Task: estimate the PET-MAD, on a structure that it relaxed and DFT didn't result for the tetragonal Mg2Hf2Pd (001) surface [I4/mmm, #139].
Answer: adsorption energy of atomic hydrogen with the structure optimized and evaluated by a machine-learning potential -0.39 eV, MLIP adsorption energy of CO (MLIP-relaxed structure) -1.87 eV and hydrogen adsorption energy minus CO adsorption energy, relaxed and evaluated with a machine-learning interatomic potential 1.48 eV

Task: estimate the learned potential, on a structure that it relaxed and DFT didn't result for the tetragonal SmRuGe (001) surface [P4/nmm, #129].
Answer: adsorption energy of atomic hydrogen with the structure optimized and evaluated by a machine-learning potential -0.10 eV, MLIP adsorption energy of CH3 (MLIP-relaxed structure) 0.57 eV and hydrogen adsorption energy minus CH3 adsorption energy, relaxed and evaluated with a machine-learning interatomic potential -0.66 eV

Q: What does PET-MAD, on a structure that it relaxed and DFT didn't give for the cubic PaAu2Pb (110) surface [Fm-3m, #225]?
A: The adsorption energy of atomic hydrogen with the structure optimized and evaluated by a machine-learning potential is -0.15 eV.

Q: What does learned potential, on a structure that it relaxed and DFT didn't give for the orthorhombic ReGa3 (010) surface [Cmcm, #63]?
A: The adsorption energy of atomic hydrogen with the structure optimized and evaluated by a machine-learning potential is -0.53 eV, the adsorption energy of atomic oxygen with the structure optimized and evaluated by a machine-learning potential is 0.34 eV and the MLIP adsorption energy difference (H minus O) at MLIP-optimized geometries is -0.88 eV.

Task: estimate the learned potential, on a structure that it relaxed and DFT didn't result for the L21 Cu2MnAl (100) surface.
Answer: adsorption energy of atomic hydrogen with the structure optimized and evaluated by a machine-learning potential -0.35 eV, MLIP adsorption energy of CH3 (MLIP-relaxed structure) 0.32 eV and hydrogen adsorption energy minus CH3 adsorption energy, relaxed and evaluated with a machine-learning interatomic potential -0.68 eV

Task: estimate the learned potential, on a structure that it relaxed and DFT didn't result for the tetragonal ZrCuAs2 (102) surface [P4/nmm, #129].
Answer: adsorption energy of atomic hydrogen with the structure optimized and evaluated by a machine-learning potential -0.78 eV, MLIP adsorption energy of CH3 (MLIP-relaxed structure) -0.19 eV and hydrogen adsorption energy minus CH3 adsorption energy, relaxed and evaluated with a machine-learning interatomic potential -0.59 eV

Task: estimate the learned potential, on a structure that it relaxed and DFT didn't result for the orthorhombic TbNiGe3 (131) surface [Cmmm, #65].
Answer: adsorption energy of atomic hydrogen with the structure optimized and evaluated by a machine-learning potential -0.15 eV, MLIP adsorption energy of CH3 (MLIP-relaxed structure) 0.48 eV and hydrogen adsorption energy minus CH3 adsorption energy, relaxed and evaluated with a machine-learning interatomic potential -0.62 eV